DFT results

With DFT (r2SCAN), we obtain for orthorhombic Ca5MgCu2 (Immm) a volume of 31 Å³ per atom.
Calculations on monoclinic Tl3Pb2SbS6 (C2/m) with r²SCAN+rVV10 yield a volume of 26 Å³ per atom.